Calculated properties

crystal; space group; system; method; remark; result
perovskite BaTiO3 with 2 La for Ba and 1 Ba vacancy in 8 formula units; -; lowest arrangement found, stress-free, space group Cm, pseudocubic axes a ≤ b ≤ c; DFT-PBEsol; not checked against measurements; "a-axis lattice constant 3.935 Å; b lattice parameter 3.940 Å; unit cell parameter c 3.940 Å; volume per f.u. 61.07 Å^3; mean octahedron–anion–octahedron bond angle 171.4 °; max(abs(α − 90°), abs(β − 90°), abs(γ − 90°)) 0.1 °"
SiC; F-43m; cleavage on the (111) plane; DFT-r2SCAN; "this method missed its lab check; may depend on the slab's thickness; leaves out plastic flow and lattice trapping"; "ideally brittle (Griffith) mode I toughness, minimised over crack front orientation 1.86 MPa m^0.5; Griffith fracture toughness K_Ic (max. over crack front orientations) 1.87 MPa m^0.5"
N-bound MoO2Br fragment from the reaction of MoO2Br2 with surface N-H (byproduct HBr) on amorphous Si3N4 having 4.3 NH2 and 4.3 NH per nm²; -; H2 adsorbed, 1.16 nm² cell, gas at 10 Pa; transition-state theory on HSE06-D3(BJ)//r2SCAN+rVV10; "not checked against measurements; one patch of a glass that a learned potential made; the precursor's own reaction is doubtful; the slab has a lower form"; common logarithm of the fraction of sites occupied by the intact molecule at equilibrium at 250 °C, disregarding reactions -7.2
single N-for-O substitution in an amorphous oxide with cation composition In:Ga:Zn = 2:2:1; -; at an O site originally bonded to Ga at 1.85 Å, Ga at 1.86 Å, In at 2.25 Å; DFT-HSE06; "a learned potential made the glass; not checked against measurements, and a related check on crystals missed; a single hole may be bound too weakly; one site in one model"; correlation energy U including structural relaxation 0.60 eV
L12 Al3Sc(111)/L12 Al3Sc(111) interface with 3.5 × 10¹⁴ O atoms/cm²; -; listed from the bottom up, close-packed rows parallel, the two leads aligned; r2SCAN + Landauer transport; "this method missed its lab check on sharp joins of pure metals; an idealized interface"; "specific resistance (resistance × area) 1.18 fΩ m²; mean electron reflection probability 38.9 %; Landauer conductance divided by cross-sectional area 0.3294 ×10¹⁵ S/m²"
Σ7 (321)[-111] symmetric tilt grain boundary in bcc Mo; -; pulled along its normal at 0 K with the lateral lattice held, 30-site bicrystal 2.7 Å across at its narrowest with boundaries 13 Å apart; RPBE; not checked against measurements; change in the ideal tensile strength from the perfect crystal's (that being pulled the same way in its smallest cell) -44.9 %
InGaZnO4 (amorphous); -; O atom (bonded to 1 In, 1 Ga and 1 Zn at 1.85 to 2.11 Å), defect-free, quenched sample 7; DFT-r2SCAN; "such values missed their lab check; a learned potential made the glass"; "¹⁷O C_Q 5.85 MHz; EFG tensor asymmetry 0.70"
cubic silicon; Fd-3m, #227; bismuth at a substitutional silicon site at the extrinsic stacking fault on the (111) plane, charge 0, with its carrier, as in a heavily doped crystal; r2SCAN (VASP); -; "Bader charge of Bi at the site nearest the fault plane -0.2 e; distance from Bi on the site closest to the fault plane to its nearest Si neighbor 2.625 Å; off-center displacement of Bi at the site closest to the fault plane 0.01 Å; QTAIM charge of Bi at a site remote from the fault -0.2 e; distance from Bi to its nearest Si neighbor in the bulk-like region far from the fault 2.631 Å; distance of the Bi atom from its ideal site in the bulk-like region far from the fault 0.00 Å"
reaction of [Ru(NH3)4(H2O)2]²⁺ with NH3 in water to give [Ru(NH3)5(H2O)]²⁺ and H2O; -; -; DLPNO-CCSD(T)/CBS//B3LYP-D4 plus ωB97M-V/SMD solvation with no outer waters; "the same calculation in ωB97M-V/SMD missed its lab check; the method's mean absolute error on like measurements is 9.5 log units"; log K for binding at 25 °C 7.0
one H2O molecule on free-standing monolayer 1H-WS2 with two S vacancies, one in each face and as close as they can be; -; -; RPBE-D3(0) on r2SCAN+rVV10 geometries; "r2SCAN+rVV10 missed its lab check on the few such cases measured; one such state, which may not be the lowest"; energy relative to the free gas (dissociated and chemisorbed) -0.86 eV
e + TaS → Ta+ + S- + e (ion-pair production, gas phase); -; -; CCSD(T)//ωB97X-D3(BJ); "not checked against measurements; some of this molecule's thresholds have a large triples correction; a ground state's spin is unsure; an atom's spin-orbit lowering may be too small"; thermochemical reaction threshold ΔE(0 K) 11.09 eV
alpha-gallium oxide; -; Au-on-Ga substitution (Au_Ga); DFT-HSE06; -; "zero-phonon transition energy for hole capture by the q = 0 defect 2.33 eV; lattice relaxation energy for hole capture by the 0 charge state 1.18 eV; mean phonon energy ħω for hole capture at q = 0 54 meV; lower bound on the HR factor for hole capture at charge 0 21.7; classical energy barrier for hole capture by multiphonon emission at charge 0 0.28 eV; luminescence band maximum for radiative capture of a hole by the defect with charge 0 1.15 eV"
tetragonal Ti3Pd5; P4/mmm, #123; r2SCAN structure; r2SCAN + spin-orbit coupling; the lattice has imaginary phonons at 295 K in one or more functionals; "ρλ along the a axis at constant λ 11.2 ×10⁻¹⁶ Ω m²; ρ₀λ product along c (constant mean free path approximation) 30.8 ×10⁻¹⁶ Ω m²; ρ_0λ from the directionally averaged conductivity in the constant-mean-free-path approximation 14.2 ×10⁻¹⁶ Ω m²"
an O vacancy with added N near the interface of amorphous HfO2 on amorphous In3GaZn2O8; -; 0.5 Å into the amorphous In3GaZn2O8 from interface 1; DFT-HSE06; "one site in one model; shallow levels aren't counted; includes a wider rearrangement of the stack"; "stable defect charge at E_F − E_V = 0, with E_V that of a-In3GaZn2O8 4 e; q at E_F = E_CBM of amorphous In3GaZn2O8 -1 e"
calcium-doped Hf0.25Zr0.75O2 in the polar Pca2_1 phase, Ca on 3.12% of cation sites with compensating V_O on 1.56% of O sites; -; stress-free, one quasi-random Zr24Hf7CaO63 cell, single domain, axis 1 the long one and 3 along the polarization as counted from fluorite; DFT (LDA); not checked against measurements; "e33 -1.57 C/m²; e31 -0.87 C/m²; e32 -1.60 C/m²; e15 -0.12 C/m²; e24 0.73 C/m²"
borophosphosilicate glass (Si28B6P4O75, B:P:Si = 3:2:14); -; one He atom, at one cell's lowest site, centred 2.97 Å from the nearest atom of the undisturbed glass, closest contact He to O 2.97 Å; r2SCAN on r2SCAN+rVV10 geometries; "not checked against measurements; the glass is a bond-switching model"; energy of solution from the gas phase (negative if energetically favourable) 0.00 eV
cubic copper; Fm-3m, #225; (7 7 -1) face, unreconstructed, vicinal to (110); RPBE on rescaled PBEsol geometries; not checked against measurements; specific surface energy 1.29 J/m²
encounter complex of Mo(CO)5 and SiH2Cl2 en route to the oxidative-addition product MoH(SiHCl2)(CO)5 in the gas phase; -; singlet; ωB97M-V//ωB97X-D3(BJ); not checked against measurements; enthalpy minus the summed enthalpies of the isolated reactants, all at 298 K -60.3 kJ mol⁻¹
Si-terminated HfSi(210) slab with HCN adsorbed (bulk axes b < c < a); -; -; rev-vdW-DF2; -; "ΔE_ZPE upon adsorption 0.05 eV; net QTAIM charge on the adsorbate -2.09 e; work function change upon adsorption at one adsorbate per 1.07 nm² -0.11 eV; largest harmonic frequency of the adsorbed species 2954 1/cm"
SiHF3(ads) → SiF3(ads) + H(ads) on Si-terminated IrSi(011) (axes b < a < c); -; -; harmonic transition-state theory on RPBE//rev-vdW-DF2; the reactant is unbound in this method, so this means little; "200 °C forward rate constant, log10(k/s⁻¹) 8.8; 300 °C forward rate constant, log10(k/s⁻¹) 9.3; 400 °C forward rate constant, log10(k/s⁻¹) 9.6"
am-HfO2 with 6.7 F per nm² of surface; -; reaction Hf* + 4 F* + CO(g) → Hf vacancy + HfF4(CO)(g) at a top Hf atom (originally bonded to 5 F and 1 O), 1.19 nm² cell; rev-vdW-DF2//r2SCAN+rVV10; "not checked against measurements; one patch of a glass that a learned potential made; the surface is metastable, as it has a lower form"; energy change of the overall reaction per etched atom 3.12 eV
monoclinic GaAl7N8; Cm, #8; Bi-on-Ga substitution (Bi_Ga), an ordered alloy; DFT-r2SCAN; the spin is unsure; "N_unpaired (q = +2) 0.0; N_unpaired (q = +1) 1; N_unpaired (q = 0) 0.0; N_unpaired (q = -1) 1; m_loc(Bi), q = +1, PAW-sphere projection 0.05 μB; m_loc(Bi), q = -1, PAW-sphere projection 0.33 μB"
non-crystalline In-Ga oxide of metal composition In:Ga = 1:1; -; "O atom (bonded to 2 In and 2 Ga; 2.51 Å from the defect) at an O vacancy holding one H (charge -1; as H on metal; the missing O was bonded to 3 In and 1 Ga; nearest metals In at 2.0 Å, Ga at 2.1 Å, In at 2.2 Å, In at 2.4 Å and Ga at 3.2 Å)"; DFT-r2SCAN; "such values missed their lab check; a learned potential made the glass; it may ionize in a larger cell; metals trap two of the electrons, and in HSE06 such forms are almost never as stable as charge +1"; "¹⁷O C_Q 3.20 MHz; EFG tensor asymmetry 0.77"
cubic scandium oxide; Ia-3, #206; S-on-O substitution (S_O); r2SCAN with HSE06 band edges; "an unsure finite-size correction; the host's gap may be too narrow"; "(4+/6+) thermodynamic transition level above the valence band edge 0.77 eV; (4+/6+) thermodynamic transition level below the conduction band edge 4.93 eV; (2+/4+) thermodynamic transition level above the valence band edge 1.45 eV; (2+/4+) thermodynamic transition level below the conduction band edge 4.24 eV"
monoclinic HZO; Pc, #7; oxygen–zirconium divacancy (V_O–V_Zr), polar orthorhombic phase, Hf and Zr in alternate (001) planes, charge -3, spin 1/2, on the O site with 1 Hf and 2 Zr at a mean 2.11 Å, about C1 symmetry, nucleus: Hf with 7 O at 2.04 to 2.25 Å, 6.07 Å from the atom with the most spin; DD-PBE0 on HSE06 geometries; -; net spin within the atom's Voronoi cell 0.002 electrons
alpha-quartz SiO2; P3221; Mg on Si's site next to N on O's site, charge +1, spin 1, about C1 symmetry, nucleus: O with 2 Si at 1.59 to 1.63 Å, 2.79 Å from the atom with the most spin; DD-PBE0 on HSE06 geometries; -; "¹⁷O A_iso -7.66 MHz; axial component of the ¹⁷O hyperfine tensor, (A∥ − A_iso)/2 -1.87 MHz; ¹⁷O quadrupolar coupling constant C_Q -5.84 MHz; net spin within the atom's Voronoi cell 0.020 electrons"
non-crystalline In-Zn oxide of metal composition In:Zn = 2:1; -; "O atom (bonded to 3 In and 1 Zn; 2.75 Å from the defect) at interstitial H (charge +1; as a hydroxyl; nearest metals Zn at 2.4 Å, In at 2.7 Å, In at 2.7 Å, Zn at 2.8 Å and In at 2.9 Å)"; DFT-r2SCAN; "such values missed their lab check; a learned potential made the glass; includes a lasting rearrangement of the glass; the sign means little, as η is near 1"; "¹⁷O C_Q 2.87 MHz; EFG tensor asymmetry 0.94"
NiCl2(10-14) with an extra NiCl2 formula unit; -; reaction Ni(CO)* + 2 Cl* → NiCl2(CO)(g) at the added Ni atom (originally bonded to 4 Cl), 1.44 nm² cell; RPBE//r2SCAN+rVV10; "not checked against measurements; another spin state is close in energy; its electronic state is in doubt"; E_des(etch product) 0.27 eV
loss of one H atom from adsorbed CH3C(CH)O to the surface, forming CH3C(C)O* and H*, on Al-terminated RuAl(100); -; -; harmonic transition-state theory on rev-vdW-DF2; "this method missed its lab check on barriers; a much lower path may exist"; "200 °C forward rate constant, log10(k/s⁻¹) -2.1; 300 °C forward rate constant, log10(k/s⁻¹) 0.4; 400 °C forward rate constant, log10(k/s⁻¹) 2.2; log10 of the reverse rate coefficient in s⁻¹ per surface site at 300 °C, for unit coverages of the reacting species 2.3"
orthorhombic titanium disilicide; Fddd, #70; random substitution of silicon by germanium, 6.2 per 100 lattice sites, or 9% of the Si sites; DFT-PBEsol; -; "shortest Ge–Ge distance 2.61 Å; closest Ge···Ti contact 2.54 Å; closest Ge···Si contact 2.54 Å; shortest Ti–Ti distance 3.14 Å; closest Ti···Si contact 2.52 Å; shortest Si–Si distance 2.47 Å"
the reactant complex of the gas-phase ligand exchange IrF6 + SiH2Cl2 → IrClF5 + SiH2ClF; -; quartet; PW6B95-D3(BJ)//ωB97X-D3(BJ); "not checked against measurements; strong spin-orbit coupling is left out"; enthalpy minus the summed enthalpies of the isolated reactants, all at 298 K 25.1 kJ mol⁻¹
inward diffusion of B at the Si-terminated CoSi2(111) surface; -; 2.0 B atoms/nm², from its most stable site up to 2.58 Å deep to that 2.58 to 5.16 Å deep; BEEF-vdW + harmonic transition-state theory on rescaled rev-vdW-DF2 geometries and vibrations; "not checked against measurements; the thin clean slab is slightly more stable with its upper planes slid; metastable, as a structure with a displaced host atom lies over 1 eV lower"; "log₁₀(k/s⁻¹) at 200 °C 8.1; log₁₀(k/s⁻¹) at 300 °C 9.0; log₁₀(k/s⁻¹) at 400 °C 9.6"